First-principles data

Compound, Space group, System, Method, Remark, Result
ZnCd3SeTe3, "Pmm2, orthorhombic", "point defect Ga_Cd (next to 1 Se and 3 Te), 1 out of 12", CAM-B3LYP, -, largest on-site spin moment 0.141 μB
GdCsS2, "P63/mmc, hexagonal", -, r²SCAN, -, largest on-site spin moment 7.004 μB
NiCoZr2Sb2, "Fdd2, orthorhombic", "point defect Fe_Co, 1 out of 4", r²SCAN, -, ΔE_sub 0.23 eV
Nb5Cr, Cmmm, -, rVV10, -, density of states within about 0.2 eV of the Fermi energy 1.278 states/eV per atom
Cu7Rh3(1 1 0) slab, "C2/m, monoclinic", 10.5 Å thin film, HSE06, doubtful: it includes the strain energy of another functional's geometry, surface energy per unit area 1.77 J m⁻²
ZnLa8(1 1 0) slab, "I4/mmm, tetragonal", 15.1 Å thin film, r²SCAN, -, mean NN distance 3.234 angstrom; distance between the top and bottom atomic planes of the slab 12.29 angstrom; shortest interatomic distance 3.075 angstrom
In4AgNi, "P4/mmm, tetragonal", "neutral point defect In_Ni, 24 atoms per supercell, pure elements as reference", PBEsol, "doubtful: the cell, or its vacuum, may be too small for this result", formation energy 1.08 eV
PtLa(1 1 0) slab, "Fm-3m, cubic", 12.6 Å thin film, PBEsol, -, density of states within about 0.2 eV of the Fermi energy 0.546 states/eV per atom